First-principles data

V3CrN4 (R-3m) by PBEsol+DMFT => calculated bandgap energy 0.00 eV
C6H10BrNPbS2 (P-1) by r2SCAN+D3(BJ) (remark: doubtful) => hole conductivity effective mass (directional harmonic mean) 2.329 m0